r2SCAN+rVV10 with HSE06 band edges predicts that Ti(0001) on SrF2(111) (remark: this method failed a lab check: a barrier's change between two metals on one substrate) has a Schottky barrier height for electrons of 1.54 eV and a Schottky barrier height for holes of 7.53 eV.
r2SCAN+rVV10 with HSE06 band edges gives Pt3Sn(111) on top of SrO-terminated SrTiO3(001) a Schottky barrier height for electrons of 1.27 eV.